DFT results

## AgBiSbS4 (space group #74)
r2SCAN+rVV10 results
interband ε2 (3 eV): 10
interband ε2 (5 eV): 11

## CsNpBr6 (cesium neptunium bromide) (space group #15)
r2SCAN+rVV10 results
energy above hull: 26 meV/atom
cohesive energy: 3.39 eV/atom
density: 4.96 g/cm³
formation energy with spin-orbit coupling: -1.578 eV/atom

## Yb2CrH6 (space group Fm-3m)
hybrid DFT (HSE06) results
theoretical band gap: 1.1 eV

## Ra2PaP3 (space group C2/m)
r2SCAN+rVV10 results
mean Bader basin volume (Ra): 32.3 Å³
mean Bader basin volume (Pa): 21.6 Å³
mean Bader basin volume (P): 34.0 Å³

## La-Ni-Pt compound LaNi2Pt3 (space group #191)
DFT (r2SCAN) results
wavelength (dip in reflectance): 490 nm
reflectance (dip in reflectance): 56 %

## Tm-In compound Tm2In (space group #194)
DFT (r2SCAN) results
mean Bader charge (Tm): 1.08 e
mean Bader charge (In): -2.16 e

## EuRh(PO4)2 (space group #12)
DFT (r2SCAN) results
electrons per atom (filled shells, Eu 5d): 0.9
band centre from the Fermi level (filled shells, Eu 5d): -4.74 eV
electrons per atom (filled shells, Eu 4f): 6.4
band centre from the Fermi level (filled shells, Eu 4f): -0.97 eV
electrons per atom (filled shells, Rh 4d): 7.2
band centre from the Fermi level (filled shells, Rh 4d): -2.52 eV

## Zr3Ru5B2 (zirconium ruthenium boride) (space group #127)
DFT (r2SCAN) results
formation energy: -0.7 eV per atom

## Sc-Cu-Ag compound Sc3Cu2Ag3 (space group #189)
DFT (r2SCAN) results
interband ε2 (3 eV): 7.4
interband ε2 (5 eV): 7.0

## Sc-Rh-In compound ScRh2In (space group #123)
DFT (r2SCAN) results
plasma frequency: 2.57 eV
rms Fermi velocity: 6.12 ×10⁵ m/s
resistivity times mean free path: 47.3 ×10⁻¹⁶ Ω m²
lowest plasma frequency: 2.35 eV
highest plasma frequency: 2.96 eV
resistivity times mean free path along best axis: 34.7 ×10⁻¹⁶ Ω m²

## Pd5Al2Ge (space group Pbam)
DFT (r2SCAN) results
mean Bader basin volume (Pd): 18.0 Å³
mean Bader basin volume (Al): 7.0 Å³
mean Bader basin volume (Ge): 12.6 Å³

## La2Ga3Si (lanthanum gallium silicide) (space group #187)
DFT (r2SCAN) results
resistivity times mean free path along worst axis: 28.5 ×10⁻¹⁶ Ω m²